crystal, space group, method, density [g cm⁻³], atomization energy per atom [eV atom⁻¹], DOS at E_F [per eV per atom], lab value
ScRhSi2, #62, r2SCAN, 5.61, 5.65, 0.167, "density = 5.62 g/cm³ (ordered YZn3 type, from lattice constants, X-ray diffraction)"